compound & symmetry & functional & cesium 5p occupation number per atom & occupied Cs 5p band center relative to the valence band maximum [eV] & cobalt 3d occupation number per atom & occupied Co 3d band center relative to the valence band maximum [eV] & selenium 4p occupation number per atom & occupied Se 4p band center relative to the valence band maximum [eV] \\
\hline
CsCo2Se2 & I4/mmm & DFT-r2SCAN & 6.0 & -9.78 & 7.7 & -2.51 & 4.9 & -3.96 \\